DFT results

At the r²SCAN+rVV10 level, CsLiIn2Cl8 (R-3) shows a formation energy relative to the convex hull of 50 meV per atom, an atomization energy per atom of 3.22 eV per atom and a theoretical density of 3.31 g cm⁻³.